Computed values

r2SCAN-L predicts that Sn2PbSiO8 (Cmm2) (on the lattice of Sn2GeSiO8) has a theoretical minimum direct energy gap of 1.829 eV.
mBJ predicts that potassium nitrite (KNO2) (Imm2) has a theoretical minimum direct energy gap of 4.690 eV.
HSE06+D3(BJ) predicts that ZrSHCl (R3m) has a theoretical minimum direct energy gap of 3.135 eV, a reciprocal of the direction-averaged inverse hole effective mass of 0.830 m₀, a Hill shear modulus of 34.55 GPa, a Hill Young's modulus EH of 85.70 GPa, a second-order elastic constant C11 of 196.8 GPa and a second-order elastic constant C12 of 52.30 GPa.
DFT-PBEsol gives Ga4Al3PAs6 (R3m) (+1.5% uniaxial strain along [0001]) a theoretical minimum direct energy gap of 0.804 eV.
evGW0@PBEsol predicts that LaYCN2O2 (P3m1) has a theoretical minimum direct energy gap of 5.612 eV.
DFT-HSE06 predicts that zinc sulphide (ZnS) (P3m1) (+2% biaxial strain in the (11-20) plane) has a theoretical minimum direct energy gap of 3.181 eV. Experimentally, unstrained ZnS (sphalerite, F-43m) has a band gap of 3.6 eV (at Γ).
DFT-HSE06 predicts that Cs2LiIrCl6 (Fm-3m) has a theoretical minimum direct energy gap of 2.991 eV, a reciprocal of the direction-averaged inverse hole effective mass of 2.611 m₀, a Hill shear modulus of 8.14 GPa, a Hill Young's modulus EH of 21.73 GPa, a Poisson's ratio from the Hill-averaged bulk and shear moduli of 0.335 and a vL (polycrystal) of 2.773 km/s.
optB86b-vdW+U predicts that ZnHfSiO5 (C2/c) has a theoretical minimum direct energy gap of 4.022 eV.